formula  space group  system  functional  result
Hf3TiV8  R3m, rhombohedral  -  GGA-PBE  cell parameter a 5.167 Å; unit cell dimension c 24.92 Å
ZnCd2WN4  Pc, monoclinic  +1.5% equibiaxial strain in (001)  r²SCAN  cell parameter a 5.697 Å; b-axis lattice constant 5.972 Å; unit cell dimension c 8.839 Å; crystallographic density Dx 7.595 g/cm³; average nearest-neighbor distance ⟨dNN⟩ 1.997 Å; shortest W–X distance (X in the first shell) 1.871 Å